{"compound": "bond-breaking step that turns adsorbed CH3CC into adsorbed CH2CC plus hydrogen adatom on Al/Ir-terminated IrAl(110)", "method": "rev-vdW-DF2", "remark": "this method missed its lab check", "activation barrier relative to the adsorbed reactant [eV]": 1.01}